Computed values

Calculations on a complex of a gallium vacancy and substitutional indium on the gallium site in gallium nitride (charge 0, spin 3/2, about Cs symmetry, nucleus: Ga with 4 N at 1.92 to 1.95 Å, 5.2 Å from the atom with the most spin, mean of 2 alike) with r²SCAN on HSE06 geometries (remark: the isotropic part lacks core polarization; in a test radical the isotropic part was over 25% off the all-electron value) yield an isotropic hf interaction constant a of ⁶⁹Ga of -33.3 MHz and a Ga-69 dipolar hyperfine constant A_dip (A∥ = A_iso + 2A_dip) of 0.33 MHz.